crystal  symmetry  case  theory  result
α-MgH₂  P4₂/mnm, No. 136  at 16 GPa  PW91  CBM effective mass 0.62 m0
ZrPtGe  P4/nmm  -  PBEsol  density of electronic states g(E) within roughly 0.4 eV on either side of the Fermi level 0.419 states/eV per atom; configurational energy (F4̄3m ordering taken as zero) 458.7 meV per atom
GeSi11  Pmm2  -  PBEsol  average volume per atom 20 Å3/atom
LaLuO3  P3m1  at 4 GPa  PET-OMat-S (machine-learned potential)  average volume per atom 14 Å3/atom
orthorhombic TaMo  Cmmm, No. 65  (001) plane strained biaxially by -0.8%  MACE-MPA-0 (machine-learned potential)  average volume per atom 17 Å3/atom
orthorhombic Zr₂NbGe₆  C222, No. 21  -  LDA  formation energy per atom -0.6 eV per atom
NaSb3O9  P6/mmm  -2% biaxial strain in the (0001) plane  PET-OMat-S (machine-learned potential)  average volume per atom 14 Å3/atom
monoclinic Ge₂SiN₄  P2₁/m, No. 11  under uniaxial strain of +1% in the [100] direction  PBEsol  average volume per atom 12 Å3/atom